{"formula": "t-ZrO2", "case": "substitutional Y impurity at the Zr site, 1 in 8", "xc": "DFT-PBEsol", "lattice parameter a [Å]": 3.623, "lattice constant c [Å]": 5.167, "average distance from the dopant site to its 4 nearest neighbors [Å]": 2.272, "volume change per atom [%]": 1.975}
{"formula": "ordered Ga0.6Al0.4Sb", "sg": "#8", "case": "substitutional Zn impurity at the Al site (site 2 of 2), 1 in 6", "xc": "SevenNet-l3i5 (machine-learned potential)", "energy of substitution [eV]": 0.13}
{"formula": "Bi4Sb4S6Te5Se", "sg": "#6", "xc": "SevenNet-0+D3(BJ) (machine-learned potential)", "bulk modulus B [GPa]": 42}
{"formula": "ordered GeSe0.5Te0.5", "sg": "#8", "xc": "SevenNet-l3i5 (machine-learned potential)", "Hill shear modulus [GPa]": 14.71, "VRH Young's modulus [GPa]": 38.02, "isotropic Poisson ratio (VRH)": 0.292}
{"formula": "wurtzite ZnS (11-20) surface", "sg": "#186", "case": "7.7 Å film", "experiment": "bulk ZnS (2H, P63mc): band gap 3.91 eV (2 K, gap at Gamma)", "xc": "vdW-DF2", "calculated electronic band gap [eV]": 2.40}
{"formula": "WC-type NbN", "sg": "P-6m2", "case": "(11-20) surface, 14.8 Å film", "xc": "DFT-PBE", "surface energy [J m⁻²]": 2.84}
{"formula": "IrW", "case": "(100) film, about 11 Å thick, with Ni for the outermost Ir", "xc": "DFT (LDA)", "work function φ [eV]": 4.93}
{"formula": "AlB2-type HfB2", "sg": "#191", "experiment": "formation enthalpy -328.9 kJ/mol (hexagonal, 298 K)", "xc": "DFT-r2SCAN", "ΔH_f [eV per atom]": -1.07}
{"formula": "Al4CuIr", "sg": "#97", "xc": "DFT (LDA)", "density of electronic states g(E) within roughly 0.2 eV on either side of the Fermi level [states/eV per atom]": 0.392}
{"formula": "BiMn", "case": "(10-10) film, about 11 Å thick, with P for the outermost Bi", "xc": "DFT-PBE", "magnetic moment [μB/atom]": 1.79}
{"formula": "CaSb2", "sg": "P21/m", "case": "(010) surface, 8.6 Å film", "xc": "DFT-PBE", "surface energy [J m⁻²]": 0.46}
{"formula": "Ag2ScLi2 (110) surface", "sg": "#12", "case": "10.4 Å film", "xc": "DFT-PBEsol", "surface energy [J m⁻²]": 1.03}
{"formula": "LiBaGaF6", "sg": "P312", "case": "neutral F vacancy, 27-atom cell", "xc": "HSE06@PBE", "calculated max. energy gap near E_F [eV]": 4.758, "calculated HOMO-LUMO gap [eV]": 1.639, "M_tot per cell [Bohr magnetons]": 1, "maximum local spin moment [Bohr magnetons]": 0.280}
{"formula": "ZrHfGe2O8", "sg": "#89", "xc": "PBEsol+U", "average volume per atom [Å³ per atom]": 10.2}
{"formula": "ordered Hf0.5Ti0.5Si", "sg": "#31", "case": "substitutional As impurity at the Si site (next to 3 Hf, 2 Si and 4 Ti), 1 in 16", "xc": "DFT-r2SCAN", "energy of substitution [eV]": 0.31}
{"formula": "TaTiSr2O6", "sg": "#123", "xc": "DFT-PBEsol", "density of electronic states g(E) within roughly 0.4 eV on either side of the Fermi level [states/eV per atom]": 0.199}
{"formula": "hcp Re", "sg": "P63/mmc", "case": "(11-20) surface, 8.3 Å film", "xc": "DFT-r2SCAN", "density of electronic states g(E) within roughly 0.2 eV on either side of the Fermi level [states/eV per atom]": 0.730}
{"formula": "Ge3Si3N8", "sg": "R3", "case": "Bi substituting for Si, 1 in 6", "xc": "DFT-PBEsol", "remark": "doubtful: the moment doesn't fit the electron count, so bands are partly filled on this k-mesh", "M_tot per cell [Bohr magnetons]": 0.777, "maximum local spin moment [Bohr magnetons]": 0.150}
{"formula": "W3Nb2 (110) surface", "sg": "#12", "case": "4.3 Å film", "xc": "DFT-PBEsol", "work function φ [eV]": 4.40}
{"formula": "MoGe", "sg": "P6/mmm", "case": "(10-10) surface, 10.9 Å film", "xc": "DFT-PBEsol", "density of electronic states g(E) within roughly 0.2 eV on either side of the Fermi level [states/eV per atom]": 0.594}
{"formula": "In10SbP3As6", "sg": "#1", "xc": "PET-MAD-S 1.6 (machine-learned potential)", "Hill shear modulus [GPa]": 25.40, "VRH Young's modulus [GPa]": 66.30, "maximum zone-centre phonon frequency ω_max of the modelled cell [cm⁻¹]": 307.3, "enthalpy of mixing ΔH_mix from the C2 end members In5P2As3 and In5Sb2As3 [meV atom⁻¹]": 6.469, "isotropic Poisson ratio (VRH)": 0.305, "Vickers hardness H_V from an empirical formula [GPa]": 3.836}
{"formula": "Pd2Pt2Se4TeS3", "case": "sheet", "xc": "DFT-r2SCAN", "conduction-band effective mass [mₑ]": 1.31}
{"formula": "anti-CdI2-type Ti2O (10-10) surface", "sg": "#164", "case": "10.2 Å film", "xc": "DFT-PBEsol", "calculated electronic band gap [eV]": 0.00}
{"formula": "AlGaIn2N4 (11-20) surface", "sg": "#160", "case": "6.7 Å film", "xc": "DFT-PBE", "ionization energy [eV]": 5.35}
{"formula": "HfZrO4", "sg": "Cmmm", "case": "(100) surface, 10.2 Å film", "xc": "AM05", "remark": "doubtful: it includes the strain energy of another functional's geometry", "surface energy [J m⁻²]": 1.17}
{"formula": "roquesite (InCuS2)", "case": "(110) face, 5.8 Å film", "experiment": "InCuS2 (chalcopyrite, I-42d): electron affinity 4.04 eV", "xc": "DFT-HSE06", "electron affinity (EA) [eV]": 3.99}
{"formula": "AlSb", "sg": "F-43m", "case": "(110) surface, 13.1 Å film", "experiment": "bulk AlSb (zincblende, F-43m): band gap 1.6 eV (0 K)", "xc": "HSE06@PBE", "calculated electronic band gap [eV]": 1.17}
{"formula": "PtGe2 (010) surface", "sg": "#58", "case": "9.3 Å film", "xc": "DFT-PBEsol", "work function φ [eV]": 4.73}
{"formula": "ordered Ge0.2Si0.8 (001) surface", "sg": "#12", "case": "8.3 Å film, hydrogen-capped", "xc": "DFT-PBEsol", "ionization energy [eV]": 4.95}
{"formula": "Al9WTi2", "sg": "#123", "case": "neutral Al-site vacancy (site 4 of 4), 24-atom cell, from the pure elements", "xc": "PET-MAD-S 1.6 (machine-learned potential)", "ΔE_f [eV]": 1.34}
{"formula": "ordered Sn0.125Si0.875C", "sg": "#160", "xc": "DFT-PBEsol", "ΔH_f [eV per atom]": -0.07}
{"formula": "Ag2Se (100) surface", "sg": "#63", "case": "4.5 Å film", "xc": "RPBE", "remark": "doubtful: it includes the strain energy of another functional's geometry", "surface energy [J m⁻²]": 0.15}